Computed values

4H-SiC, Si-site Ni, 2b site, CN = 4 (C), d_avg = 1.89 Å | r²SCAN with HSE06 band edges (remark: less sure for a partly filled d or f shell; the host's gap may be too narrow; this method missed its lab check) | ε(+2/+1) − Ev: 0.34 eV | Ec − ε(+2/+1): 2.79 eV | ε(+1/0) − Ev: 0.82 eV | Ec − ε(+1/0): 2.32 eV | ε(0/−1) − Ev: 1.26 eV | Ec − ε(0/−1): 1.87 eV
gas-phase reaction CoH(CO)4 → CoH(CO)3 + CO | a collision-limit estimate on ωB97M-V//PBE0-D3(BJ) (remark: not checked against measurements; unsure, as CCSD(T) disagrees) | log10 of the upper-bound first-order rate constant (s⁻¹) in the high-pressure limit at 200 °C: 4.0 | log10 of the upper-bound first-order rate constant (s⁻¹) in the high-pressure limit at 300 °C: 6.5 | log10 of the upper-bound first-order rate constant (s⁻¹) in the high-pressure limit at 400 °C: 8.2
the reaction Rh(CH2CHCH2)3* → Rh(CH2CHCH2)2* + CH2CHCH2* on Rh(111) precovered with 5.7 NH per nm², 1.57 nm² cell | rev-vdW-DF2 (remark: this method missed its lab check on clean surfaces' barriers; any barrier to entering the layer is left out; no saddle, and the path may rise further) | apparent barrier along the proposed path, referenced to the gas-phase reactant: 0.10 eV
surface reaction CH2CCH_ads → CHCCH_ads + H_ads on single-crystal Mo(321) | r²SCAN+rVV10//rev-vdW-DF2 (remark: the same calculation in rev-vdW-DF2 missed its lab check) | transition-state energy relative to the adsorbed reactant: 0.57 eV
Ir(111) (clean surface), B atom (bonded to 3 Cl, and to Ir of the surface) of intact adsorbed BCl3, adsorbed at a surface density of 0.98 × 10¹⁴ per cm² | PBEsol ΔSCF on r²SCAN+rVV10 geometries (remark: not checked against measurements; at best metastable, as a reacted form is lower) | work-function-corrected B 1s binding energy shift vs. B with 3 bonded Cl neighbours in BCl3 vapour (Φ of the adsorbate-free surface added): -3.28 eV
the reaction Pt(MeCp)* + H* → Pt* + MeCpH* on Si-terminated PtSi(011) (axes b < a < c), MeCpH: 1-methylcyclopentadiene | rev-vdW-DF2 (remark: this method puts whole depositions too far uphill) | reaction energy for separately adsorbed reactants and products: 0.19 eV
BN (F-43m), interstitial H, charge +1, no free-carrier scattering, 1e20 defects/cm³ | r²SCAN + T-matrix and Boltzmann transport (remark: this method missed its lab check on dopants that give free carriers; the defect's scattering is probably a little low; rough, as an atom is too loosely held to be harmonic) | κL (300 K, massless defect, IFC perturbation only): 466 W/m·K
HCl* + O* → OH* + Cl* step on the Al-terminated (110) facet of Al3Ta | RPBE//rev-vdW-DF2 (remark: not checked against measurements) | reaction energy for separately adsorbed reactants and products: -1.30 eV
clean (110)-oriented RuAl surface, C atom (in C2H5; bonded to 3 H and C, and to Ru of the surface; one of 2 alike) of reacted GaEt3 (split into C2H5Ga (on Al and Ru) and 2 × C2H5 (on Ru)), adsorbed at a surface density of 1.00 × 10¹⁴ per cm² | r²SCAN+rVV10 (remark: other products may be lower) | smallest bonded C–H distance: 1.09 Å | longest C–H bond length: 1.19 Å | C-C bond distance: 1.50 Å | d(C–Ru_surf): 2.35 Å | Δz above the uppermost heavy atom of the adsorbate-free surface: 2.5 Å
cubic CdTe (F-43m), (111) coherent twin boundary, rotational twin, 3% compressive strain normal to the plane, including the work against the corresponding constant stress, periodic images 36 Å apart | TASK on r²SCAN geometries (remark: not checked against measurements; a shift away from the gap comes only from the repetition) | calculated band-gap shrinkage: -0.013 eV | ΔE_VBM (E_VBM minus that of the perfect crystal): -0.005 eV | CBM shift relative to the perfect crystal: 0.008 eV
Σ17 (334)[1-10] symmetric tilt grain boundary in CsCl-type RhAl | r²SCAN + Landauer transport (remark: this method missed its lab check on pure metals' clean boundaries; a lower structure may exist) | RA: 3.10 fΩ m² | average probability of electron reflection: 56.6 % | Landauer G/A: 0.1825 ×10¹⁵ S/m²
SiO2/4H-SiC (polar faces, model 2), O atom (bonded to 2 Si at 1.61 to 1.62 Å with an angle of 137°; 5.6 Å into the amorphous SiO2 from the interface at the C face (000-1) of 4H-SiC) in a stack | HSE06 hybrid DFT (remark: one small model of the interface) | q_IAO(O) in the ground state: -0.93 e
gaseous Ru(PH3)⁻, doublet, anion of: (phosphine)ruthenium | PBE0-D3(BJ)//ωB97X-D3(BJ) (remark: a ground state's spin is unsure) | ΔE_elec (quartet − doublet): 0.18 eV
cubic ZrN (Fm-3m), C at a vacancy trap on the N sublattice, C at a site neighboring 6 Zr | r2SCAN meta-GGA | lowest of the three local vibrational mode energies of C (host atoms fixed): 73 meV | second-lowest of the three local vibrational mode energies of C (host atoms fixed): 73 meV | highest of the three localised-mode energies of carbon (frozen host): 73 meV
Ru(0001)-(2×2) with 0.25 ML of O in hcp sites, C atom (in CH3In; bonded to 3 H and In) of reacted InMe3 (split into CH3In (on Ru) and 2 × CH3 (on Ru)), adsorbed at a surface density of 0.99 × 10¹⁴ per cm² | PBEsol ΔSCF on r²SCAN+rVV10 geometries (remark: its lab check passed, but had no case like this; other products may be lower) | C 1s core-level binding energy relative to EF (calibrated against one experimental peak): 283.86 eV
Ir_2 on clean IrO2(110), most stable structure located, not reacted with the substrate | r²SCAN+rVV10 (remark: this method missed its lab check; may include a change of the surface itself; the thin slab distorts) | Eb = [n E_adatom/slab − E_cluster/slab − (n − 1) E_slab]/n: 0.99 eV | E_(N−1) + E1 − EN (adsorbed clusters and isolated adatom): 1.98 eV
oxygen vacancy in a stack of (010)-oriented monoclinic HfO2 between two Pt(111) electrodes, in the m-HfO2 dielectric, 6.3 Å from the terminating plane of the electrode at interface 2, first shell of 3 Hf, density per area 9.4×10¹³ cm⁻² | LAK (remark: one site in one model; includes a false magnetism of the electrode) | defect charge state with EF aligned to the electrode Fermi level: 2 e | number of electrons the electrode gains from the defect, from Bader analysis: 0.94
monoclinic (P21/c) ZrO2 with Lu on 3.12% of the cation sites and Ta on 3.12% of the cation sites, stress-free, one quasi-random Zr30LuTaO64 cell | r²SCAN+rVV10 | mean Bader net atomic charge on lutetium: 2.21 e | mean Bader net atomic charge on zirconium: 2.68 e | mean Bader net atomic charge on tantalum: 3.03 e | mean Bader net atomic charge on oxygen: -1.34 e
surface reaction HCOOH_ads → COOH_ads + H_ads on single-crystal W(110) | optB88-vdW//rev-vdW-DF2 (remark: the same calculation in rev-vdW-DF2 missed its lab check) | transition-state energy relative to the adsorbed reactant: 0.59 eV | ETS relative to the gas-phase reactant: -1.22 eV
wurtzite ZnO doped with 41.7% Mg on the cation sites, zero pressure, one Zn28Mg20O48 SQS | r²SCAN+rVV10 | effective coordination number of Zn: 4.0 | mean bond length around Zn: 1.972 Å | effective coordination number of Mg: 4.0 | mean bond length around Mg: 1.961 Å | effective coordination number of O: 4.0 | mean bond length around O: 1.968 Å
initially bare TiN(100), after adsorbing 5.6 Cl per nm², reaction 1/2 Cl2(g) → Cl(surface), 0.71 nm² cell | RPBE//r²SCAN+rVV10 (remark: not checked against measurements) | average ΔE of reaction over the coverage range from zero to the present coverage: -1.99 eV | ΔEr averaged over the coverage interval starting at 2.8 nm⁻² and ending at this coverage: -1.83 eV
GaMe3 adsorbed on Ge(100)-(2×1), with one Cl on each dimer atom, not dissociated, surface concentration 0.78E14 cm-2 | rev-vdW-DF2//r²SCAN+rVV10 (remark: not checked against measurements; at best metastable, as a reacted form is lower in r2SCAN+rVV10) | adsorption energy E_ads (negative = exothermic): -0.31 eV
amorphous HfO2 surface with an OH density of 6.7 nm⁻², reaction O-H* + HfCp2Me2 → O-Hf(C5H5)Me2* + CpH (HfCp2Me2 = bis(cyclopentadienyl)dimethylhafnium) at a full inhibitor layer of trimethoxy(propyl)silane (bound by Si(nPr)(OMe)3 + H* → SiC5H13O2* + CH4O; 2.5 per nm²), less one molecule per cell,, lateral cell area 1.19 nm², under 10 Pa of gas | transition-state theory on ωB97M-V//r²SCAN+rVV10 (remark: not checked against measurements; from a constrained structure, not a true saddle; one patch of a glass that a learned potential made; with estimated vibrations) | base-10 logarithm of the per-site net rate in s⁻¹ at 150 °C, assuming no competing reactions: -26.6 | base-10 logarithm of the per-site net rate in s⁻¹ at 250 °C, assuming no competing reactions: -22.0 | base-10 logarithm of the per-site net rate in s⁻¹ at 350 °C, assuming no competing reactions: -18.9
MoOI4 on the Si-terminated (110) surface of Mo5Si3 | r²SCAN+rVV10//rev-vdW-DF2 (remark: the same calculation in rev-vdW-DF2 missed its lab check; some starts fell apart, so it may be short-lived) | E_ads (negative if bound): -4.91 eV | formation energy relative to Mo(s), HI(g), H2O(g) and H2(g): -5.80 eV
bare NiSi(010), in the setting Pnma, whose b is the shortest axis, Si atom (bonded to 3 C and N) of intact adsorbed SiMe3(NMe2), coverage 0.89 per nm² | r²SCAN ΔSCF on r²SCAN+rVV10 geometries (remark: not checked against measurements; the thin slab distorts; the surface is metastable, as it has a lower form) | initial-state part of the Si 2p3/2 shift (relative to Si bonded to N and 3 C in gaseous SiMe3(NMe2), after adding the adsorbate-free surface's work function): 2.33 eV
isolated neutral Ru–In atom pair, lowest state found, impact parameter b = 0, vs. Ecm | scalar-relativistic CCSD(T) (remark: not checked against measurements; less sure, as one determinant describes the pair poorly) | distance of closest approach at 10 eV: 1.712 Å | distance of closest approach at 30 eV: 1.484 Å
monoclinic HfO2(001) slab supported on non-crystalline SiO2, O atom (bonded to 4 Hf at 2.13 to 2.26 Å; 3.3 Å from the defect's centre; 5.1 Å into the monoclinic HfO2 from the interface) at interstitial H (charge +1; 4.8 Å into the monoclinic HfO2 from the interface) in a stack | HSE06 hybrid DFT (remark: one small model of the interface) | q_IAO(O) in the ground state: -0.81 e
wurtzite GaN doped with 8.33% Sc on the cation sites, (0001)-oriented film at +3% epitaxial strain, biaxial, one Ga44Sc4N48 special quasirandom structure, uniform switching through the hexagonal layered (h-BN-type) phase | r2SCAN meta-GGA | spontaneous polarization Ps (half the switched charge along c): 118.5 μC/cm2
Si3H8 adsorbed on the Si-terminated HfSi(210) surface (b < c < a) | RPBE//rev-vdW-DF2 (remark: the same calculation in rev-vdW-DF2 missed its lab check on binding energies; an adsorbate has partly split) | ΔG_ads (harmonic approximation, 200 °C, 10 Pa): 0.48 eV | ΔG_ads (harmonic approximation, 300 °C, 10 Pa): 0.80 eV | ΔG_ads (harmonic approximation, 400 °C, 10 Pa): 1.11 eV
cubic ScAl3 (Pm-3m), F interstitial | r²SCAN + defect scattering theory (remark: not checked against measurements) | dρ_0/dc (c → 0): 12.9 μΩ cm per at.%
H3O⁺-assisted Si–C bond cleavage by HF in the low-k organosilicate cluster model Si(OSiH3)3-CH3 in aqueous solution, reactants plus 3 explicit H2O, preformed etchant complex conc. 1 M, associative mechanism | r²SCAN-D4/SMD//B3LYP-D4 (remark: this method missed its lab check; the change with temperature is unreliable) | log10 of the per-bond transition state theory rate in s⁻¹ at 80 °C with 1 M preformed etchant complex: -13.1
the gas-phase dissociative electron attachment e⁻ + WF6(SMe2) → WF5(SMe2)⁻ + F | PBE0-D3(BJ)//ωB97X-D3(BJ) (remark: not checked against measurements) | thermodynamic energy threshold E_thr at 0 K: 2.03 eV